According to r²SCAN+rVV10, a N-for-O substitution (site 2 of 6) in MoW2O8 (Amm2) (with 12.5% nitrogen) has a density of states within about 0.4 eV of the Fermi level of 0.128 states/eV per atom.
At the r²SCAN+D3(BJ) level, a neutral Pt-site vacancy (site 2 of 2) in Pt4Cu3 (R3) (28-atom host supercell) shows a density of states within about 0.4 eV of the Fermi level of 0.759 states/eV per atom.
According to optB88-vdW, rock salt InP (remark: doubtful) has a density of states within about 0.4 eV of the Fermi level of 0.434 states/eV per atom.
At the HSE06 hybrid DFT level, a neutral Mg vacancy (next to 8 Ca and 6 Mg) in Ca3Mg2Al (P2/m) (48-atom cell) shows a density of states within about 0.4 eV of the Fermi level of 0.570 states/eV per atom.
According to HSE12s, a neutral F interstitial in Rb2TcF6 (P-3m1) (27-atom cell) (remark: doubtful: the average over energy may be far from the value at the Fermi level itself, and can even change the other way) has a density of states within about 0.4 eV of the Fermi level of 0.296 states/eV per atom.
At the r²SCAN+rVV10 level, V2MoCo (Fm-3m) shows a density of states within about 0.4 eV of the Fermi level of 0.767 states/eV per atom, a spin polarisation near the Fermi level of 43.53 % and a largest spin moment on one atom of 1.333 μB.
According to DFT (PBEsol), a neutral Mn-site vacancy in YMn2B2 (I4/mmm) (25-atom host supercell) has a density of states within about 0.4 eV of the Fermi level of 0.766 states/eV per atom, a spin polarisation near the Fermi level of -2.48 %, a net spin moment of the cell of 0.546 μB and a largest spin moment on one atom of 0.319 μB.
At the BEEF-vdW level, a Mo-for-Fe substitution (site 2 of 4) in Fe5Co3B8 (Cm) (1 in every 10 substituted) shows a density of states within about 0.4 eV of the Fermi level of 0.724 states/eV per atom, a spin polarisation near the Fermi level of -42.53 %, a net spin moment of the cell of 10.41 μB and a largest spin moment on one atom of 1.462 μB.